First-principles data

Within PET-OMat-S (machine-learned potential), TiIr7 intermetallic (Fm-3m, No. 225) (-1% equibiaxial strain in (001)) (remark: without LO-TO splitting) is found to have a highest optical phonon frequency at Γ of 212 cm-1.
Within DFT (r2SCAN), Y2Ge2O7 (yttrium digermanate) (C2/m, No. 12) (remark: without LO-TO splitting) is found to have a highest optical phonon frequency at Γ of 964 cm-1.